First-principles data

When GaAlP2 in R3m is calculated with PBE, the V/N is 21.1 Å^3/atom.
When inverse spinel magnesium orthostannate in #74 is calculated with PBE, the formation enthalpy is -2.29 eV atom⁻¹.
We ran LAK on ReInBa2O6 in #225 and found that its electronic DOS in a window of about ±0.2 eV centered on the Fermi energy is 0.438 states/eV per atom, its spin polarization ratio near the Fermi energy is 100 % and its maximum local spin moment is 1.756 μ_B.
We ran rVV10 on MoWSe2Te2 in #187 (uniaxial [1-100] strain of +2.25%) and found that its electron effective mass is 0.50 m_e.
We ran PBEsol on GaInSb2 in #156 (remark: without LO-TO splitting) and found that its maximum zone-center phonon frequency (no LO-TO splitting) is 205 cm⁻¹.
We ran PBEsol on chromium vanadate in #65 and found that its net spin moment is 0.49 μB/atom.
Experimentally, Cs2LiYCl6 (Fm-3m) has a refractive index of 1.81 (at 305 nm). When elpasolite Cs2LiYCl6 in Fm-3m is calculated with PBE, the lowest zone-centre optic mode frequency (negative when imaginary) is 43.89 cm⁻¹, the average high-frequency dielectric constant is 2.877, the mean long-wavelength refractive index is 1.696 and the birefringence Δn (ne − no) is 0.000.
We ran PBEsol on Sn4S5Se3 in #8 (remark: doubtful) and found that its hole effective mass (harmonic mean over directions) is 0.544 m_e.
We ran PBE on Al3InO6 in #155 (R3 configuration, 38% heteroatomic pairs) and found that its calculated density is 4.944 g/cc, its nearest-neighbor distance averaged over all atoms is 1.910 angstrom, its lattice constant a is 5.006 angstrom and its c-axis length is 27.09 angstrom.
When CuAl in #221 is calculated with revTPSS (remark: doubtful: it includes the strain energy of another functional's geometry), the energy difference ΔE with respect to the P-1 phase is 52.19 meV per atom.
When a sheet of AlCl3 (-2% biaxial strain in its plane) is calculated with r2SCAN (remark: without LO-TO splitting), the maximum zone-center phonon frequency (no LO-TO splitting) is 509 cm⁻¹.
We ran r2SCAN on ZrHfSr2O6 in #87 (ε_biax = -3% in the (110) plane) and found that its V/N is 13.2 Å^3/atom.
When molybdenum monocarbide in #63 (lattice parameters set to MoB values) is calculated with optB88-vdW, the electronic DOS in a window of about ±0.2 eV centered on the Fermi energy is 0.489 states/eV per atom and the average vF is 5.275 10⁵ m/s.
We ran PBE on InAuSe2 in #140 (lattice parameters set to TlInSe2 values) (remark: doubtful) and found that its electronic DOS in a window of about ±0.2 eV centered on the Fermi energy is 0.237 states/eV per atom.
When GeZrN2 in #166 is calculated with r²SCAN+rVV10, the C44 is 78.40 GPa, the Hill-averaged Poisson ratio is 0.247, the aggregate compressional wave velocity VP is 7.007 km/s, the speed of sound (shear waves, polycrystal) is 4.060 km/s and the θD from the mean sound velocity is 572.2 K.
We ran SevenNet-l3i5 (machine-learned potential) on GaTiLa2S6 in #225 and found that its V/N is 21.2 Å^3/atom.
We ran r2SCAN on Ni2PdRuGe4 in #6 and found that its formation enthalpy is -0.30 eV atom⁻¹.
When Al2AsSb in #115 (lattice parameters set to Ga2AsSb values) is calculated with PBEsol, the Hill shear modulus is 33.42 GPa, the isotropic Young's modulus in the Voigt–Reuss–Hill (VRH) scheme is 85.35 GPa, the C11 is 115.0 GPa, the C12 is 28.01 GPa and the C13 is 48.54 GPa.
When GeF2 in Pnma is calculated with PBE (remark: without LO-TO splitting), the maximum zone-center phonon frequency (no LO-TO splitting) is 519 cm⁻¹.
In experiments on ZnMn2O4 (hetaerolite, I41/amd), the formation enthalpy is -1337 kJ/mol (298.15 K). We ran r2SCAN on zinc manganite in #88 (remark: not the ground state) and found that its formation enthalpy is -2.00 eV atom⁻¹.
When Cu2InAlS4 in P-3m1 is calculated with LDA+U, the V/N is 20.1 Å^3/atom.
We ran PBEsol on B2NP in #8 (ε_biax = +0.75% in the (001) plane) and found that its V/N is 8.7 Å^3/atom.
When CdSiNSb in #156 is calculated with r2SCAN, the lowest zone-centre optic mode frequency (negative when imaginary) is 69.80 cm⁻¹.
When TaTiBa2O6 in #123 (ε_biax = -2% in the (100) plane) is calculated with PBE, the electronic DOS in a window of about ±0.2 eV centered on the Fermi energy is 0.220 states/eV per atom, the strain energy is 12.35 meV per atom and the avg. in-plane stress (+ = tension) is -7.556 GPa.
We ran PBEsol on TiVCN in #160 (uniaxial [1-100] strain of +2%) and found that its average lateral strain is -0.437 %.
When Sn3GeSi2N8 in C2 (+1.6% uniaxial strain along [010], other dimensions held) is calculated with HSE06@PBE, the computed minimum direct band gap is 2.128 eV.
We ran PBE on W3Zr2N5 in #166 (lattice parameters set to Zr2V3N5 values) and found that its nearest-neighbor distance averaged over all atoms is 2.131 angstrom and its average W-site bond length (6 nearest neighbors) is 2.127 angstrom.
When InScYN3 in #156 is calculated with PBE, the electron effective mass is 0.48 m_e.
We ran RPBE on NbTaNa2O6 in #123 and found that its lowest zone-centre optic mode frequency (negative when imaginary) is -188.3 cm⁻¹.
We ran PET-OMat-S (machine-learned potential) on Re4S3Se2Te3 in #156 (remark: doubtful: it includes the strain energy of another functional's geometry) and found that its formation enthalpy is -0.01 eV atom⁻¹.
When Sn4SSe5Te2 in #156 is calculated with PBE+D3(BJ), the V/N is 26.3 Å^3/atom.
Measurements on Se (phase not stated) find a bulk modulus of 9.1 GPa (measurement temperature between 1 and 300 K). We ran r²SCAN+D3(BJ) on selenium in #148 and found that its K0 is 14 GPa.